Ta2TiSi4Ge2 (P1) by r²SCAN+rVV10 → density of states N(E) averaged over approximately EF ± 0.4 eV 0.261 states/eV per atom
CuRh (I41/amd), (101)-oriented surface, slab thickness = 9.9 Å by DFT-r2SCAN → density of states N(E) averaged over approximately EF ± 0.2 eV 1.306 states/eV per atom
InGa3Se4 (Pm-3m) by DFT-HSE06 (remark: doubtful) → energy relative to the composition-weighted average of InSe and GaSe in their Fm-3m forms 13.57 meV atom⁻¹
Sb2Te3, substitutional chlorine impurity at the tellurium site (Cl_{Te}) (3-fold site) in a sheet, 1 out of 36 by DFT (LDA) (remark: doubtful) → work function Φ 4.45 eV
BaSi2 (P6/mmm), (10-11) surface, 11.6 Å film by DFT-PBEsol (remark: doubtful: the reference from which the result counts may be unsound) → γ_surf 0.51 J/m2
SnRa2 (Fm-3m) by DFT-PBEsol (remark: doubtful) → density of states N(E) averaged over approximately EF ± 0.2 eV 0.399 states/eV per atom
Ba, (0001) surface slab, ca. 14 Å thick, outermost barium exchanged for calcium by DFT-HSE06 → work function Φ 2.47 eV
ScIn6GaN8 (C2/m), neutral N vacancy (site 3 of 4), 32-atom cell, from the pure elements by SevenNet-0 (machine-learned potential) → energy of formation 2.11 eV